{"formula": "tantalum carbide", "sg": "Fm-3m, cubic", "case": "scandium diffusing by the vacancy mechanism, substitutional on the Ta site, paired with V_Ta", "xc": "r²SCAN", "remark": "not checked against measurements; a saddle isn't fully relaxed; activation energies built on it missed their lab check", "migration barrier in all three dimensions [eV]": 5.58, "energy of the highest solute–vacancy exchange transition state above the lowest-energy solute–vacancy pair [eV]": 4.79}
{"formula": "amorphous 3:1:1 indium-gallium-zinc oxide", "case": "In atom (bonded to 5 O; to 6 O without the defect; 2.56 Å from the defect) at an O vacancy holding two H (charge 0; as two H on metals; the missing O was bonded to 4 In; nearest metals In at 2.1 Å, In at 2.2 Å, In at 2.4 Å, In at 2.6 Å and In at 3.8 Å)", "xc": "r²SCAN", "remark": "not checked against measurements; a learned potential made the glass; the structure isn't a minimum in HSE06; with the core hole its sign may differ", "In 1s binding energy shift without final-state effects, relative to the In average in the defect-free film [eV]": 0.31, "ΔEB(In 1s, initial state) with respect to the same site in the defect-free cell [eV]": 0.37}
{"formula": "B4 zinc oxide", "case": "copper substitutional on zinc neighboring interstitial lithium, charge +1, spin 1/2, about C1 symmetry, nucleus: O with 4 Zn at 1.96 to 1.98 Å, 4.87 Å from the atom with the most spin", "xc": "HSE", "¹⁷O HFC principal value Aii (lowest in magnitude) [MHz]": -0.64, "¹⁷O A-tensor eigenvalue of intermediate magnitude [MHz]": -0.65, "oxygen-17 hyperfine interaction tensor eigenvalue farthest from zero [MHz]": -2.53, "core-polarization contribution to the ¹⁷O isotropic hyperfine coupling constant [MHz]": 0.46}
{"formula": "amorphous In-Ga oxide (In:Ga = 1:5)", "case": "O atom (neighbours Ga at 1.81 Å (which has 4 O), Ga at 1.91 Å (4 O), Ga at 2.01 Å (6 O); 3.63 Å from the defect) at an O vacancy (charge 0; the missing O was bonded to 3 Ga; nearest metals Ga at 1.4 Å, Ga at 1.8 Å, Ga at 2.2 Å, Ga at 3.4 Å and Ga at 3.4 Å)", "xc": "r²SCAN", "remark": "not checked against measurements; a learned potential made the glass; with the core hole its sign may differ", "O 1s binding energy shift without final-state effects, relative to the O average in the defect-free film [eV]": 0.12, "ΔEB(O 1s, initial state) with respect to the same site in the defect-free cell [eV]": 0.57}
{"formula": "HfO₂ (monoclinic, (001) orientation) on SiO₂ (amorphous)", "case": "O atom (bonded to 4 Hf at 2.10 to 2.24 Å; 3.1 Å from the defect's centre; 2.6 Å into the monoclinic HfO2 from the interface) at an O vacancy (charge +2; 0.8 Å into the monoclinic HfO2 from the interface) in a stack", "xc": "HSE", "remark": "one small model of the interface", "ground-state intrinsic atomic orbital (IAO) charge on the oxygen atom [e]": -0.79}
{"formula": "amorphous Ga-Zn-O with Ga:Zn = 1:1", "case": "O atom (bonded to 2 Ga and 2 Zn; to 1 Ga and 2 Zn without the defect; 3.19 Å from the defect) at an O vacancy with one H 2.5 Å away (charge -1; as H on metal; the missing O was bonded to 1 Ga and 2 Zn; the metals nearest to the vacant site are Ga at 1.6 Å, Zn at 1.7 Å, Zn at 2.2 Å, Ga at 2.9 Å and Ga at 3.3 Å)", "xc": "r²SCAN", "remark": "such values missed their lab check; a learned potential made the glass; metals trap two of the electrons", "C_Q(¹⁷O) [MHz]": -3.03, "EFG asymmetry parameter η": 0.72}
{"formula": "amorphous Ga-Zn-O with Ga:Zn = 2:1", "case": "Ga atom (bonded to 4 O; 2.41 Å from the defect) at interstitial H (charge +1; as a hydroxyl; nearest metals Ga at 2.2 Å, Ga at 2.4 Å, Ga at 2.6 Å, Ga at 3.1 Å and Zn at 3.3 Å)", "xc": "HSE06 on r2SCAN geometries", "remark": "such values missed their lab check; a learned potential made the glass", "gallium-71 quadrupolar coupling C_Q [MHz]": -15.3}
{"formula": "isolated W adatom on Ag(100)", "xc": "GGA-PBEsol", "remark": "the same calculation in r2SCAN+rVV10 missed its lab check on metal adatoms", "atomic adsorption energy with respect to the isolated atom (negative means binding) [eV]": -3.160}